Calculated properties

PET-OMAD-S (machine-learned potential) predicts that intermetallic Zr₂Ag (No. 65) has an energy relative to the I4/mmm order of 108.0 meV/atom.
DFT (PBEsol) gives Pb₃STe₂ (No. 63) an energy relative to the I4/mmm order of -2.665 meV/atom.
DFT (PBEsol) predicts that YSc₂InN₄ (yttrium scandium indium nitride) (No. 67) has an energy relative to the I4/mmm order of -24.50 meV/atom and a hole mass (harmonic mean over directions) of 0.354 m_e.
r²SCAN+D3(BJ) predicts that intermetallic MgAl₂ (No. 65) (remark: doubtful: it includes the strain energy of another functional's geometry) has an energy relative to the I4/mmm order of -9.245 meV/atom.
DFT (PBEsol) gives Pb₄S₃Se (No. 13) (remark: doubtful: it includes the strain energy of another functional's geometry) an energy relative to the I4/mmm order of -3.299 meV/atom.
DFT-LDA gives Hf₂NbN₃ (hafnium niobium nitride) (No. 63) (remark: doubtful: it includes the strain energy of another functional's geometry) an energy relative to the I4/mmm order of 4.970 meV/atom.
PBE0 gives Sn₃SSe₂ (No. 65) (remark: doubtful: it includes the strain energy of another functional's geometry) an energy relative to the I4/mmm order of 1.017 meV/atom.
DFT-LDA gives Ta₃NbC₄ (tantalum niobium carbide) (No. 47) (remark: doubtful: it includes the strain energy of another functional's geometry) an energy relative to the I4/mmm order of -0.242 meV/atom.
DFT (PBEsol) predicts that intermetallic Hf₂Ag (No. 65) (remark: doubtful: it includes the strain energy of another functional's geometry) has an energy relative to the I4/mmm order of 217.1 meV/atom.
DFT (r2SCAN) predicts that intermetallic RuCu₂Al₆ (No. 63) (remark: doubtful: it includes the strain energy of another functional's geometry) has an energy relative to the I4/mmm order of -2.753 meV/atom.
DFT-LDA gives YSc₂AlN₄ (yttrium scandium aluminum nitride) (No. 66) (remark: doubtful: it includes the strain energy of another functional's geometry) an energy relative to the I4/mmm order of 23.30 meV/atom.
r²SCAN+SOC predicts that intermetallic PtPd₂ (No. 65) (remark: doubtful: it includes the strain energy of another functional's geometry) has an energy relative to the I4/mmm order of -9.738 meV/atom.
DFT-LDA gives intermetallic FeNi₂ (No. 65) (remark: doubtful: it includes the strain energy of another functional's geometry) an energy relative to the I4/mmm order of -14.07 meV/atom.
DFT (PBE) gives ZrTi₂N₃ (zirconium titanium nitride) (No. 65) (remark: doubtful: it includes the strain energy of another functional's geometry) an energy relative to the I4/mmm order of 9.243 meV/atom.
GFN1-xTB (tight binding) predicts that Co₂NiSi₆ (cobalt nickel silicide) (No. 63) has an energy relative to the I4/mmm order of -1.751 meV/atom.
RPBE gives Sc₃AlN₄ (scandium aluminum nitride) (No. 13) (remark: doubtful: it includes the strain energy of another functional's geometry) an energy relative to the I4/mmm order of -20.43 meV/atom.